{"compound": "Hg₂CdSeTe₂", "space_group": "Imm2", "system": "at 3 GPa", "method": "DFT (r2SCAN)", "calculated energy gap [eV]": 0.0}